Simulation summary

## Ag solute atom at the [1-10]-axis Σ3 symmetric tilt CSL boundary on the (112) plane of bcc Mo, substitutional at a Mo site 1.4 Å from the GB plane, one solute per 0.73 nm²
r2SCAN results
remark: this method missed its lab check
segregation energy ΔE<sub>seg</sub> from a bulk Mo substitutional site (negative if bound): -0.39 eV